Simulation summary

orthorhombic lead sesquioxide (space group Cmcm, #63) by HSE → theoretical energy gap 1.88 eV